Computed values

BHF → BH + F (gas phase) by ωB97M-V//ωB97X-D3(BJ) (remark: not checked against measurements) → BDE(0 K) 6.28 eV
the gas-phase dissociation Te(CF3)2 → Te(CF3) + CF3 by ωB97M-V//ωB97X-D3(BJ) (remark: not checked against measurements) → BDE(0 K) 2.19 eV
the gas-phase dissociation BH(OMe) → BH + OCH3 by CCSD(T)//ωB97X-D3(BJ) (remark: not checked against measurements) → BDE(0 K) 4.99 eV
gas-phase dissociation TeH(OSiMe3) → Te(OSiMe3) + H by r2SCAN-D4//ωB97X-D3(BJ) (remark: not checked against measurements) → BDE(0 K) 2.53 eV
gas-phase dissociation acac → CH3C(O)CHCO + CH3, parent molecule: the neutral radical of the acetylacetonato ligand by CCSD(T)//ωB97X-D3(BJ) (remark: not checked against measurements) → BDE(0 K) 1.22 eV
gas-phase dissociation SiF2(OiPr) → SiF2 + OiPr by CCSD(T)//ωB97X-D3(BJ) (remark: not checked against measurements) → BDE(0 K) 2.97 eV
the gas-phase dissociation TeH(NCO) → TeH + NCO by B2GP-PLYP-D3(BJ)//ωB97X-D3(BJ) (remark: not checked against measurements) → BDE(0 K) 2.50 eV
gas-phase dissociation ZrF4(NMe3) → ZrF3(NMe3) + F by PBE0-D3(BJ)//ωB97X-D3(BJ) (remark: not checked against measurements) → BDE(0 K) 6.61 eV